When initially clean Nb(110) after adsorption of 19.6 H atoms per nm² (cell area 0.92 nm²) is calculated with r²SCAN+rVV10, the initial mean Bader charge of surface Nb later bonded to 1 added H is 0.10 e, the post-modification mean Bader charge of surface Nb bound to 1 added H is 0.21 e, the average initial length of the Nb–Nb back bonds left unbroken by the modification, for surface Nb atoms that bond to 1 added H is 2.835 Å and the post-modification average Nb–Nb back-bond distance (unbroken bonds) at surface Nb sites with 1 added H is 2.881 Å. We ran r²SCAN+rVV10 on a rearranged, otherwise bare β-Si3N4(0001) slab with H adatoms at an areal density of 9.3 nm⁻² (cell area 1.50 nm²) (remark: a rebuilt layer, which a real surface needn't reach) and found that its initial mean Bader charge of surface Si later bonded to 1 added H is 3.09 e, its post-modification mean Bader charge of surface Si bound to 1 added H is 3.13 e, its pre-modification average Si–N back-bond distance (bonds that remain unbroken) at surface Si sites that bind 1 added H is 1.721 Å and its average length of the unbroken Si–N back bonds after surface modification, for surface Si atoms with 1 added H attached is 1.730 Å. When pristine CoSi2(111) slab with Si-Co-Si trilayer termination after Br adsorption at 3.6 per nm² (cell area 1.10 nm²) is calculated with r²SCAN+rVV10, the initial mean Bader charge of surface Si later bonded to 1 added Br is 0.41 e, the post-modification mean Bader charge of surface Si bound to 1 added Br is 0.81 e, the pre-modification average Si–Co back-bond distance (bonds that remain unbroken) at surface Si sites that bind 1 added Br is 2.264 Å and the average length of the unbroken Si–Co back bonds after surface modification, for surface Si atoms with 1 added Br attached is 2.246 Å. When hexagonal La2O3(0001) with 0.8 HCl nm⁻² adsorbed on the initially clean surface (cell area 1.20 nm²) is calculated with r²SCAN+rVV10, the initial mean Bader charge of surface O later bonded to 1 added H is -1.38 e, the post-modification mean Bader charge of surface O bound to 1 added H is -1.34 e, the pre-modification average O–La back-bond distance (bonds that remain unbroken) at surface O sites that bind 1 added H is 2.347 Å and the average length of the unbroken O–La back bonds after surface modification, for surface O atoms with 1 added H attached is 2.542 Å. We ran r²SCAN+rVV10 on the fluorinated MgO(111) surface, 13.1 bridge-bonded F per nm², carrying 6.6 adsorbed HF per nm² (cell area 0.92 nm²) (remark: a rebuilt layer, which a real surface needn't reach) and found that its mean net Bader charge before modification, lifted surface Mg atoms bonded to 2 added F atoms is 1.76 e, its Bader charge after modification (mean), lifted surface Mg bonded to 2 added F is 1.79 e, its mean length of the intact back bonds to F, O before the modification (lifted surface Mg bonded to 2 F of the added atoms) is 1.983 Å and its mean length of the intact back bonds to F, O after the modification (lifted surface Mg bonded to 2 F of the added atoms) is 2.045 Å. We ran r²SCAN+rVV10 on initially bare Ir(100), after adsorbing 10.2 Br per nm² (1.18 nm² cell) and found that its initial mean Bader charge of surface Ir later bonded to 1 added Br is -0.06 e, its post-modification mean Bader charge of surface Ir bound to 1 added Br is 0.12 e, its average initial length of the Ir–Ir back bonds left unbroken by the modification, for surface Ir atoms that bond to 1 added Br is 2.673 Å and its post-modification average Ir–Ir back-bond distance (unbroken bonds) at surface Ir sites with 1 added Br is 2.686 Å. When F/ZrN(100) with 9.5 F atoms nm⁻² adsorbed on the originally clean surface (cell area 0.84 nm²) is calculated with r²SCAN+rVV10 (remark: a rebuilt layer, which a real surface needn't reach; its electronic state is in doubt), the mean net Bader charge before modification, lifted surface Zr atoms bonded to 5 added F atoms is 1.99 e and the Bader charge after modification (mean), lifted surface Zr bonded to 5 added F is 2.80 e. We ran r²SCAN+rVV10 on amorphous Si2N2O with 1.7 NH2, 3.4 OH and 3.4 NH per nm², after adsorbing 6.8 HCl per nm² (cell area 1.18 nm²) (remark: a rebuilt layer, which a real surface needn't reach; one patch of a glass that a learned potential made; the starting surface has a lower form) and found that its mean net Bader charge before modification, lifted surface N atoms bonded to 2 added H atoms is -1.59 e and its Bader charge after modification (mean), lifted surface N bonded to 2 added H is -1.12 e.